| Compound | Symmetry | Case | Theory | Remark | Result |
|---|---|---|---|---|---|
| a single Ni adatom on Si(100)-(2×1), with one Cl on each dimer atom | - | - | transition-state theory on HSE06//r²SCAN+rVV10 with r²SCAN+rVV10's prefactor | the same calculation in r2SCAN+rVV10 missed its lab check on barriers; it lies within the top layers, so is no ordinary adatom | jump rate per path along the easiest diffusion direction at 25 °C 2e-05 s⁻¹; jump rate per path along the easiest diffusion direction at 100 °C 0.072 s⁻¹; jump rate per path along the easiest diffusion direction at 250 °C 820 s⁻¹; jump rate per path along the easiest diffusion direction at 400 °C 150000 s⁻¹ |
| gas-phase reaction CHCCHCHCCH → CHCCCCCH + H2 | - | - | ωB97M(2)//PBE0-D3(BJ) | not checked against measurements | enthalpy of reaction at 298 K 163.2 kJ/mol |
| zinc-blende SiGe | - | migration of the boron interstitial, an ordered alloy, path: the lowest for long-range travel, charge +1 | HSE | not checked against measurements | activation energy for migration 0.64 eV |
| gaseous PO(OMe)⁻ | - | doublet, anion of: methoxooxophosphorus | ωB97X-D3(BJ) | - | length of the shortest bond between central P and ligand O 1.525 angstrom; max. central atom-ligand distance d(P-O) 1.719 angstrom; ∠O–P–O 107 ° |
| reaction Ru(acac)3(g) + 57/4 O2(g) → Ru(s) + 9 CO2(g) + 6 CO(g) + 21/2 H2O(g) | - | acac: acetylacetonate | ωB97M-V with measured sublimation enthalpies | this method missed its lab check | ΔH_298K for the reaction -57.36 eV |
| W (110), bare | - | reaction BuPO3H2 → O2P(OH)Bu* + H* (by O-H scission; BuPO3H2 = butylphosphonic acid), 1.13 nm² supercell, gas pressure 10 Pa | transition-state theory on rev-vdW-DF2//r²SCAN+rVV10 | this method missed its lab check on sticking probabilities | log10 of the first-order rate constant for reaction of the adsorbed species, in s⁻¹, at 250 °C 12.8; log10 of the backward rate constant (s⁻¹) at 250 °C -3.3; decadic logarithm of the reaction probability per incident molecule at 250 °C 0.0 |
| gaseous Sn(OMe) | - | name: methoxotin | ωB97X-D3(BJ) | - | Sn partial atomic charge (Hirshfeld) 0.27 e; net Hirshfeld charge on the methoxide ligand -0.27 e; Hirshfeld spin population on the Sn atom 0.93; Hirshfeld spin density on the methoxy group 0.07 |
| Co (0001), bare | - | reaction Ru(EtCp)2 → Ru(EtCp)* + EtCp* (Ru(EtCp)2 = bis(ethylcyclopentadienyl)ruthenium) at a full inhibitor layer of 3-hexyne (bound by hexyne → C6H9* + ½ H2; 3.4 per nm²), 1.47 nm² supercell, gas pressure 10 Pa | transition-state theory on rev-vdW-DF2//r²SCAN+rVV10 | not checked against measurements; a surface atom is drawn up, over an unknown barrier; from a constrained structure, not a true saddle; with estimated vibrations | log10 of the first-order rate constant for reaction of the adsorbed species, in s⁻¹, at 250 °C -44.0 |
| gas-phase protolysis Mo(CH2CHCH2)Cp(CO)2 + N2H4 → Mo(NH2NH)Cp(CO)2 + CH3CHCH2 | - | - | ωB97X-D3(BJ) | - | ΔS‡(298 K, 1 bar) relative to separated reactants on the singlet surface -163.5 J/(mol K); zero-point vibrational energy contribution to the enthalpy of activation from separated reactants along the singlet path -9.9 kJ/mol |
| B substituting for Ga at the 180° domain wall on (21-30) in wurtzite GaN | - | array of kinks spaced 2.5 cells apart on an IDB*, wall moves as the kinks move, defect of charge 0, wall area 87 Å²/defect | r²SCAN on r²SCAN+rVV10 geometries | not checked against measurements | migration barrier for the domain-wall step through the defect, easier direction 0.947 eV; activation energy of the single wall step that crosses the defect, taken in the harder direction 0.948 eV; overall activation energy for the domain wall to cross the defect, easier direction 1.405 eV; overall barrier to wall passage through the defect, higher-barrier direction 1.405 eV; domain-wall motion barrier without the defect, for the same wall area 1.135 eV |
| Sr atom adsorbed on divacancy-defective free-standing graphene | - | - | RPBE on r²SCAN+rVV10 geometries | not checked against measurements; assumes that the spin changes freely | energy barrier for passing through the monolayer from the landing site 4.77 eV |
| gaseous GeMe3(OCH2CF3) | - | - | PBE0-D3(BJ) | - | molecular dipole 2.85 D; HOMO eigenvalue -7.76 eV; computed HOMO–LUMO gap 7.40 eV; zero point energy 414.2 kJ/mol; standard entropy S° at 298 K 488 J/(mol K); harmonic ν̃ of the most intense IR band 1181 1/cm |
| bare m-HfO2(001) surface | - | etch step CF3I(g) → CF3 (on 1 O) + I (on 2 Hf) (CF3I breaking its C-I bond), 1.06 nm² surface cell | transition-state theory on r²SCAN+rVV10 | not checked against measurements; the surface is metastable, as it has a lower form | log10 of the reaction rate per free site (s⁻¹) from the gas at 1 Torr and 250 °C -7.5; log10 of the reaction rate per free site (s⁻¹) from the gas at 1 Torr and 600 °C -3.9; log10 k (k in s⁻¹) at 25 °C, starting from the adsorbed state -14.6; log10 k (k in s⁻¹) at 250 °C, starting from the adsorbed state -3.0; log10 k (k in s⁻¹) at 600 °C, starting from the adsorbed state 3.1 |
| amorphous form of InGaZnO4 | - | In atom (with a share of the trapped electrons; neighbours O at 2.12, 2.14 and 2.17 Å; nearest metal Zn at 2.62 Å; 2.55 Å from the defect) at interstitial H (charge -1; as a hydroxyl; nearest metals In at 2.6 Å, Zn at 2.6 Å, Ga at 2.7 Å, Ga at 2.8 Å and In at 3.0 Å) | LAK ΔSCF on r²SCAN geometries | not checked against measurements; a learned potential made the glass; metals trap two of the electrons, and in HSE06 such forms are almost never as stable as charge +1; includes a lasting rearrangement of the glass; without the cell's charged background, about 0.2 eV higher per unit of positive charge | In 3d BE shift vs. mean In BE of the defect-free film -0.31 eV |
| ZrO2:Cd (Pca2₁, 6.25% cation-site substitution, 3.12% of O sites vacant for charge balance) | - | zero stress, single Zr30Cd2O62 SQS, lowest-energy unconstrained switching path found, 32 f.u. reversed | GGA-PBEsol | not checked against measurements | polarisation switching barrier 29.0 meV per formula unit |
| bixbyite In2O3 | Ia-3 | Ag on In's site, C2-symmetric In site, neutral, 1e20 defects/cm³ | HSE06 (partly with r²SCAN force constants) + T-matrix and Boltzmann transport | the same calculation in r2SCAN missed its lab check; the change in the bonds probably reaches beyond the atoms calculated | mode-averaged phonon-defect scattering rate at 0.5 THz with only the interatomic force constants (IFCs) perturbed 0.012 ns⁻¹; mode-averaged phonon-defect scattering rate at 1 THz with only the interatomic force constants (IFCs) perturbed 0.18 ns⁻¹; mode-averaged phonon-defect scattering rate at 1.5 THz with only the interatomic force constants (IFCs) perturbed 0.89 ns⁻¹; mode-averaged phonon-defect scattering rate at 2 THz with only the interatomic force constants (IFCs) perturbed 3.1 ns⁻¹; mode-averaged phonon-defect scattering rate at 3 THz with only the interatomic force constants (IFCs) perturbed 17 ns⁻¹; mode-averaged phonon-defect scattering rate at 4 THz with only the interatomic force constants (IFCs) perturbed 31 ns⁻¹ |
| hydroxylated monoclinic ZrO2(-111) surface (4.5 bridging OH/nm²) | - | C atom (bonded to 2 C and O) of intact adsorbed acetylacetone (enol), adsorbed at a surface density of 0.75 × 10¹⁴ per cm² | HSE06 ΔSCF on r²SCAN+rVV10 geometries | its lab check passed, but had no case like this; at best metastable, as a reacted form is lower; a bond of the surface opens | C 1s XPS peak position on a binding-energy scale zeroed at the adsorbate-free surface's vacuum level and calibrated with one measured line 291.68 eV |
| amorphous indium gallium zinc oxide with an atomic ratio of In:Ga:Zn = 3:1:2 | - | Ga atom (bonded to 4 O; 3.89 Å from the defect) at an O vacancy (charge 0; the missing O was bonded to 2 In and 1 Ga; nearest metals In at 1.7 Å, In at 2.3 Å, Ga at 2.4 Å, Ga at 3.1 Å and Zn at 3.5 Å) | r²SCAN | such values missed their lab check; a learned potential made the glass; it may ionize in a larger cell | C_Q(⁷¹Ga) 18.7 MHz; ηQ 0.31 |
| amorphous indium gallium zinc oxide with an atomic ratio of In:Ga:Zn = 2:1:1 | - | O atom (neighbours Ga at 1.85 Å (which has 5 O), In at 2.08 Å (6 O), In at 2.13 Å (6 O)), pristine, quenched model 2, 1 eV broadening, energies calibrated against the measured ZnO peak | LAK with a full core hole on r²SCAN geometries | such values missed their lab check; a learned potential made the glass | E_onset (O K-edge, σ = 0.25 Mb) 532.08 eV; O K-edge XAS intensity-weighted average energy (IWAE, 528–548 eV) 539.08 eV; O K-edge XANES peak energy (peak 1 of 3) 533.6 eV; O K-edge XAS peak position (peak 2 of 3) 538.9 eV; energy of the 3rd of 3 peaks in the O K-edge XAS spectrum 540.8 eV |
| HfO2:Nd (Pca2₁, 12.5% cation-site substitution, 3.12% of O sites vacant for charge balance) | - | zero pressure, one Hf28Nd4O62 SQS | DFT-LDA | not checked against measurements; the polar phase is strongly distorted | mean electronic dielectric constant 5.07 |
| substitutional palladium on an tantalum site in a-Ta4N5 | - | average over sites | r²SCAN | not checked against measurements; a learned potential made the glass; some hops differ from the host atom's; only 2 sites gave a value; sites were chosen for an easy hop of the host's atom | difference in vacancy-mediated diffusion activation energy from Ta self-diffusion, taken as barrier difference less vacancy binding energy 0.57 eV |
| WCl5 on the bare (010) surface of orthorhombic NiSi (Pnma, b the shortest lattice parameter) | - | undissociated, 0.89 molecules/nm² | r²SCAN+rVV10 | the thin slab distorts; the surface is metastable, as it has a lower form; at best metastable, as a reacted form is lower in r2SCAN+rVV10 | net charge of the adsorbed species by Bader partitioning -1.51 e; work function change upon adsorption 0.62 eV; magnitude of the net Hirshfeld spin moment on the adsorbate 1.73 μB |
| Al (aluminium) | Fm-3m | oxygen interstitial defect | RPBE | not checked against measurements | site energy of O relative to its most favourable site, E_f − E_f,min 0.00 eV |
| oxidation of the Ga–P bond in the GaP cluster model GaCl2(H2O)-PH2 by H2O2 in aqueous solution | - | with 3 more explicit water molecules and 1 mol dm⁻³ etchant, oxidation in more than one step, not the most favourable route found | r²SCAN-D4/SMD//B3LYP-D4 | this method missed its lab check; the metal has fewer neighbors than in many solids, so may react far more easily than its film; the metal may hold too few waters; ωB97M-V's barriers on metals are below measured ones | Gibbs free energy barrier at 25 °C (largest rise from the reactants or any preceding minimum) 45.9 kJ/mol |
| h-boron nitride | - | indium incorporated on the boron sublattice | G0W0 from r²SCAN + r²SCAN+rVV10 relaxation energies | a charge may not be stable; the host's gap may be too narrow; not converged with the cell's size; not checked against measurements | (0/-) CTL above the VBM 4.40 eV; (-/2-) CTL above the VBM 4.36 eV |
| AlMe3 adsorbed on GaN(0001), with three Cl for every four top Ga atoms | - | coverage 0.95 per nm², intact | rev-vdW-DF2//r²SCAN+rVV10 | not checked against measurements; the slab has an unscreened polarization field; at best metastable, as a reacted form is lower in r2SCAN+rVV10; a bond of the surface opens | adsorption energy with respect to half a free trimethylaluminium dimer -0.21 eV |
| chlorine incorporated in place of oxygen in an amorphous Ga-Zn-O network (Ga-to-Zn ratio of 5 to 1) | - | relative to half a molecule each of Cl2 and O2, electron chemical potential at the CBM, O site originally bonded to Ga at 1.84, 1.92 and 1.96 Å | r²SCAN | a learned potential made the glass; not checked against measurements; one site in one model | formation energy in charge state +1 2.71 eV; formation energy in charge state -1 3.92 eV |
| Sc(MeCp)3 adsorbed on Al/Sc-terminated Al3Sc(111) | - | - | r²SCAN+rVV10//rev-vdW-DF2 | the same calculation in rev-vdW-DF2 missed its lab check | chemisorption or physisorption energy (negative if bound) -1.64 eV; formation energy with Sc(s), CH4(g) and H2(g) as reference states 16.78 eV |
| gaseous MnCp(OH)⁻ | - | quintet, anion of: (cyclopentadienyl)(hydroxo)manganese | ωB97X-D3(BJ) | - | vibrational zero-point energy 2.558 eV |
| SiBr3I* → SiBr2I* + Br* on C49 TiSi2(021) (Si-terminated, a < c < b setting) | - | - | rev-vdW-DF2 | this method missed its lab check | Ea from the adsorbed reactant 0.22 eV; apparent activation energy relative to the gas-phase reactant -0.40 eV |
| aqueous reaction H2O + [BF2(OH)(OSiH3)]⁻ → [BF2(OH)2]⁻ + SiH3(OH) | - | pure water as a continuum only, non-dissociated solutes at 1 mol/L | ωB97M-V/SMD//B3LYP-D4 | checked against only a few measurements | G(products) − G(reactants) at 25 °C 5.6 kJ/mol; reaction energy (electronic, no ZPE or thermal corrections) 18.6 kJ/mol |
| Rh | Fm-3m | O migration by the interstitial mechanism, path: the lowest for long-range travel | r²SCAN | the same calculation in PBEsol missed its lab check | lowest eigenvalue of the saddle-point elastic dipole tensor relative to the orientation-averaged ground state (positive for lattice expansion) -6.0 eV; second-largest eigenvalue of the migration dipole tensor P_sad − ⟨Pgs⟩, ground state averaged over its orientations, positive sign for dilation 4.8 eV; largest eigenvalue of ΔPij = Pij(saddle) − ⟨Pij(ground state)⟩ averaged over orientations (positive for lattice expansion) 4.8 eV |